crystal; space group; case; functional; remark; ¹⁷O NQCC [MHz]; quadrupolar asymmetry parameter ηQ
monoclinic ZrO2; P21/c; Mg on Zr's site next to N on O's site, charge 0, spin 1/2, on the O site with 3 Zr at a mean 2.09 Å, about C1 symmetry, nucleus: O with 3 Zr at 2.15 to 2.22 Å and 1 Mg at 2.28 Å, 2.68 Å from the atom with the most spin; HSE06; the sign means little, as η is near 1; 0.87; 0.98